Calculated properties

CaCdF2Cl2 (P2/m) was studied in OFR2 (remark: doubtful: it includes the strain energy of another functional's geometry), where its energy relative to the composition-weighted average of CdFCl and CaFCl in their R-3m forms equals -4.795 meV per atom.